Formula  Symmetry  Case  Method  First-shell Cl bond distance (max.) [Å]  Mean ε_trans [%]
orthorhombic Rb2FCl  Pma2  -1.5% uniaxial strain along [100]  PBE  3.333  0.367